Simulation summary

RPBE on r²SCAN geometries predicts that Cd at the P position in molybdenum monophosphide (space group P-6m2, no. 187) (element-rich limits at μi = μi(pure element) or where a vacancy formation energy reaches zero, other compounds neglected) (remark: not checked against measurements) has a solution energy of Cd under Mo-rich conditions, relative to bulk Cd of 2.62 eV and a solution energy of Cd under P-rich conditions, relative to bulk Cd of 3.87 eV.
r²SCAN gives Bi at the Mo position in molybdenum mononitride (space group Pnma, no. 62) (element-rich limits at μi = μi(pure element) or where a vacancy formation energy reaches zero, other compounds neglected) (remark: not checked against measurements; the perfect host can distort, which makes this less sure) a solution energy of Bi under Mo-rich conditions, relative to bulk Bi of 6.32 eV and a solution energy of Bi under N-rich conditions, relative to bulk Bi of 5.29 eV.
RPBE on r²SCAN geometries gives Mn on O's site in IrO2 (space group P42/mnm) (rich limits set by the pure elements or spontaneous vacancies, ignoring other compounds) (remark: not checked against measurements) a solution energy of Mn under Ir-rich conditions, relative to bulk Mn of 2.62 eV and a solution energy of Mn under O-rich conditions, relative to bulk Mn of 3.53 eV.
RPBE on r²SCAN geometries gives Pd at the C position in hafnium monocarbide (space group Fm-3m, no. 225) (remark: not checked against measurements) a Pd impurity formation energy, referenced to bulk Pd and diamond of 3.88 eV.
r²SCAN+rVV10 on rescaled r²SCAN geometries predicts that the V_Ti–H complex in pentatitanium trisilicide (space group P63/mcm, no. 193) (ground-state Ti vacancy site, 5 Ti around H, vacancy formation counted, H referenced to gas-phase H2, removed Ti to the element) (remark: not checked against measurements; a site further from the vacancy may bind it more) has a solution energy without ZPE correction of 2.76 eV and a solution energy including r2SCAN zero-point energy of 2.77 eV.
RPBE on r²SCAN geometries gives Li interstitial in a-Ta75Si25 (seeded in the largest open-volume sites and relaxed, site-averaged) (remark: not checked against measurements; a learned potential made the glass) a solution energy relative to bulk Li of 1.37 eV.
RPBE on r²SCAN geometries gives Nb at an interstitial site in trinickel silicide (space group Pm-3m, no. 221) (remark: not checked against measurements; a lower, disordered structure isn't counted; it pushes an atom of Ni off its site) a solution energy of Nb relative to bulk Nb of 3.56 eV.
PBEsol on r²SCAN geometries gives Ga at the Si position in cobalt disilicide (space group Fm-3m, no. 225) (element-rich limits at μi = μi(pure element) or where a vacancy formation energy reaches zero, other compounds neglected) (remark: not checked against measurements) a solution energy of Ga under Co-rich conditions, relative to bulk Ga of -0.03 eV and a solution energy of Ga under Si-rich conditions, relative to bulk Ga of 0.84 eV.
RPBE on r²SCAN geometries gives Ir at the Mo position in moly disilicide (space group I4/mmm, no. 139) (element-rich limits at μi = μi(pure element) or where a vacancy formation energy reaches zero, other compounds neglected) (remark: not checked against measurements; may not be converged with the cell's size) a solution energy of Ir under Mo-rich conditions, relative to bulk Ir of 1.19 eV and a solution energy of Ir under Si-rich conditions, relative to bulk Ir of -0.20 eV.
optB86b-vdW on r²SCAN geometries predicts that Os at the Al position in ruthenium monoaluminide (space group Pm-3m, no. 221) (remark: not checked against measurements) has a dissolution energy of Os with elemental bulk Os and Al as reference states of 2.10 eV.
r²SCAN on rescaled RPBE geometries gives P trapped at a vacancy in Co (space group P63/mmc) (ferromagnetic, P next to 12 Co, including the vacancy's formation, P taken from P2 gas) (remark: not checked against measurements; this functional tends to overestimate metals' moments) a solution energy without ZPE correction of -1.46 eV and a heat of solution with the ZPE correction calculated in RPBE of -1.45 eV.
RPBE on rescaled r²SCAN geometries predicts that the V_C–N complex in Al1 C1 Ta2 (space group P63/mmc, no. 194) (N neighboring 6 Ta, incl. C vacancy formation, μ_N from N2(g), μ_C from pure C) (remark: not checked against measurements) has a solution energy without ZPE correction of 0.11 eV and a solution energy including r2SCAN zero-point energy of 0.14 eV.
r²SCAN gives an extra Ba atom in porous organosilicate glass (SiCOH) with two methyl groups to three Si (charge q = +2, EF − E_VBM = Eg/2, mean of the per-cell minimum-energy sites) (remark: not checked against measurements; the glass is a bond-switching model) a solution energy relative to bulk Ba of -1.36 eV and a solution energy referenced to the isolated Ba atom of -3.37 eV.
r²SCAN predicts that Ir at the Ru position in Al3 Ru2 (space group I4/mmm, no. 139) (element-rich limits at μi = μi(pure element) or where a vacancy formation energy reaches zero, other compounds neglected) (remark: not checked against measurements) has a solution energy of Ir under Ru-rich conditions, relative to bulk Ir of -0.75 eV and a solution energy of Ir under Al-rich conditions, relative to bulk Ir of -2.67 eV.
optB86b-vdW on r²SCAN geometries gives Bi at the Mo position in molybdenum monocarbide (space group P-6m2, no. 187) (element-rich limits at μi = μi(pure element) or where a vacancy formation energy reaches zero, other compounds neglected) (remark: not checked against measurements) a solution energy of Bi under Mo-rich conditions, relative to bulk Bi of 7.57 eV and a solution energy of Bi under C-rich conditions, relative to bulk Bi of 7.12 eV.
r²SCAN predicts that the V_Si–N complex in vanadium disilicide (space group P6222, no. 180) (N coordinated by 1 Si and 3 V, vacancy formation energy included, N referenced to N2 gas and removed Si to elemental Si) (remark: not checked against measurements) has a solution energy without ZPE correction of 2.57 eV and a dissolution energy including zero-point vibrational energy of 2.58 eV.
r²SCAN gives Ca on Ag's site in Ag (space group Fm-3m) (remark: not checked against measurements) a solution energy of Ca relative to bulk Ca of -0.45 eV.
PBEsol on r²SCAN geometries predicts that Cd on Al's site in Al3Sc (space group Pm-3m) (rich limits set by the pure elements or spontaneous vacancies, ignoring other compounds) (remark: not checked against measurements) has a solution energy of Cd under Al-rich conditions, relative to bulk Cd of 0.34 eV and a solution energy of Cd under Sc-rich conditions, relative to bulk Cd of -0.29 eV.
PBEsol on r²SCAN geometries gives Sn at the C position in tungsten semicarbide (space group P-31m, no. 162) (most stable of the symmetry-inequivalent sites) (remark: not checked against measurements) a Sn impurity formation energy, referenced to bulk Sn and diamond of 7.49 eV.
r²SCAN+rVV10 on r²SCAN geometries gives an extra Ni atom in amorphous Y2Si2O7 (charge +2, Fermi level at mid-gap, mean over cells' lowest sites) (remark: not checked against measurements; a learned potential made the glass) a solution energy relative to bulk Ni of 1.36 eV and a solution energy referenced to the isolated Ni atom of -3.49 eV.
r²SCAN predicts that Ni_i in Si-rich a-SiN:H with 13 at.% H (charge q = +2, EF − E_VBM = Eg/2, mean of the per-cell minimum-energy sites) (remark: not checked against measurements; the glass is a bond-switching model; the glass settled further in some cells) has a solution energy relative to bulk Ni of 3.11 eV and a solution energy referenced to the isolated Ni atom of -1.48 eV.
rev-vdW-DF2 on r²SCAN+rVV10 geometries gives one Ar atom in GeO2 with an amorphous structure (most favorable site in one cell, center to nearest glass atom 2.97 Å before insertion, shortest contact after insertion 3.08 Å for Ar–O) (remark: not checked against measurements; a learned potential made the glass) an E(host + dissolved gas) − E(host) − E(free gas) of -0.15 eV.
r²SCAN gives Rh interstitial in a-LaAlO3 (q = 0, ensemble mean over amorphous models, lowest-energy site in each) (remark: not checked against measurements; a learned potential made the glass) a solution energy relative to bulk Rh of 2.59 eV and a solution energy referenced to the isolated Rh atom of -2.82 eV.
PBEsol on r²SCAN geometries gives an interstitial Ti solute atom in hydrogen-containing amorphous silicon nitride (SiN:H, 20% H) (charge q = +2, EF − E_VBM = Eg/2, mean of the per-cell minimum-energy sites) (remark: not checked against measurements; the glass is a bond-switching model) a solution energy relative to bulk Ti of 0.89 eV and a solution energy referenced to the isolated Ti atom of -4.93 eV.
optB86b-vdW on r²SCAN geometries predicts that Li at the Si position in iridium monosilicide (space group Pnma, no. 62) (element-rich limits at μi = μi(pure element) or where a vacancy formation energy reaches zero, other compounds neglected) (remark: not checked against measurements) has a solution energy of Li under Ir-rich conditions, relative to bulk Li of 0.56 eV and a solution energy of Li under Si-rich conditions, relative to bulk Li of 1.86 eV.
r²SCAN on r²SCAN+rVV10 geometries predicts that one CO2 molecule in GeS2 with an amorphous structure (most favorable site in one cell, center to nearest glass atom 2.67 Å before insertion, shortest contact after insertion 2.52 Å for O–Ge) (remark: not checked against measurements; a learned potential made the glass) has an E(host + dissolved gas) − E(host) − E(free gas) of -0.12 eV.
PBEsol on rescaled r²SCAN geometries gives the V_Si–S complex in dinickel silicide (space group Pnma, no. 62) (S coordination: 9 Ni, incl. E_f(V_Si) vs. elemental Si, S source: H2S, H2 released) (remark: not checked against measurements) a solution energy without ZPE correction of 2.03 eV and a solution energy including r2SCAN zero-point energy of 1.95 eV.
r²SCAN predicts that Os at the Mo position in Al1 Mo3 (space group Pm-3n, no. 223) (remark: not checked against measurements) has a dissolution energy of Os with elemental bulk Os and Mo as reference states of 0.22 eV.
RPBE on r²SCAN geometries predicts that In at the Rh position in rhodium aluminide (space group Pm-3m, no. 221) (element-rich limits at μi = μi(pure element) or where a vacancy formation energy reaches zero, other compounds neglected) (remark: not checked against measurements; may not be converged with the cell's size) has a solution energy of In under Rh-rich conditions, relative to bulk In of 4.12 eV and a solution energy of In under Al-rich conditions, relative to bulk In of 2.53 eV.
r²SCAN predicts that La on Ti's site in RuTi (space group Pm-3m) (remark: not checked against measurements) has a dissolution energy of La with elemental bulk La and Ti as reference states of 3.95 eV.
RPBE on r²SCAN geometries gives Pd on Nb's site in NbN (space group P-6m2) (rich limits set by the pure elements or spontaneous vacancies, ignoring other compounds) (remark: not checked against measurements) a solution energy of Pd under Nb-rich conditions, relative to bulk Pd of 3.66 eV and a solution energy of Pd under N-rich conditions, relative to bulk Pd of 1.75 eV.
r²SCAN gives an extra Co atom in amorphous TiSi2O6 (charge -1, Fermi level at mid-gap, mean over cells' lowest sites) (remark: not checked against measurements; a learned potential made the glass; charge or spin leaves the guest in some cells; an electronic state is unsure) a solution energy relative to bulk Co of 3.64 eV and a solution energy referenced to the isolated Co atom of -0.98 eV.